ordered Sr₀.₅Ca₀.₅NiAl₃ (space group Amm2) / DFT (LDA) / density of states within about 0.2 eV of the Fermi level: 0.506 states/eV per atom
W₅Rh (space group P4/mmm) / DFT-PBEsol / density of states within about 0.2 eV of the Fermi level: 1.051 states/eV per atom / shear modulus (Hill average): 98.27 GPa / Young's modulus (Hill average): 266.6 GPa / elastic constant C11: 418.2 GPa / elastic constant C12: 259.2 GPa / elastic constant C13: 263.1 GPa
Hf₂ZrO (space group Cc), +0.5% equibiaxial strain in (001) / DFT-HSE06 / density of states within about 0.2 eV of the Fermi level: 0.221 states/eV per atom / energy relative to the unstrained cell: 0.825 meV/atom / mean in-plane stress, positive in tension: 1.474 GPa
AgHgAl₂O₄ (space group P6̄m2) / vdW-DF-C09 / density of states within about 0.2 eV of the Fermi level: 0.416 states/eV per atom
Al₅SiTe₄ (space group I4/m), lattice fixed to that of Sc₅SiTe₄ / r2SCAN+SOC / density of states within about 0.2 eV of the Fermi level: 0.283 states/eV per atom
MgSn₂P₂ (space group R3̄m) / DFT-r2SCAN / density of states within about 0.2 eV of the Fermi level: 0.250 states/eV per atom / shear modulus (Hill average): 32.15 GPa / Young's modulus (Hill average): 80.54 GPa / elastic constant C11: 108.4 GPa / elastic constant C12: 45.86 GPa / elastic constant C13: 29.44 GPa
GdAg₂Zn (space group C2/c) / DFT-PBEsol / density of states within about 0.2 eV of the Fermi level: 0.553 states/eV per atom / spin polarisation near the Fermi level: -18.02 % / largest spin moment on one atom: 6.975 μB
Ca₃Y (space group Cmmm), P = 8 GPa / GAM / density of states within about 0.2 eV of the Fermi level: 1.537 states/eV per atom / mean Fermi velocity: 1.698 10⁵ m/s
FeIr₃Ga₂ (space group P4/mmm), +1% equibiaxial strain in (110) / DFT-r2SCAN / density of states within about 0.2 eV of the Fermi level: 0.291 states/eV per atom / spin polarisation near the Fermi level: -33.27 % / largest spin moment on one atom: 3.357 μB
BaMgZn₂ (space group R3m), -1% [0001] uniaxial strain / DFT-HSE06 / density of states within about 0.2 eV of the Fermi level: 0.541 states/eV per atom / mean Fermi velocity: 4.948 10⁵ m/s / energy relative to the unstrained cell: 0.340 meV/atom / uniaxial stress, positive in tension: -0.418 GPa
Zr₄SiCdC₂ (space group P6̄m2) / DFT-PBEsol / density of states within about 0.2 eV of the Fermi level: 0.532 states/eV per atom
Ba₂IrO₄ (space group I4/mmm), +0.8% equibiaxial strain in (100) / DFT (LDA) / density of states within about 0.2 eV of the Fermi level: 0.539 states/eV per atom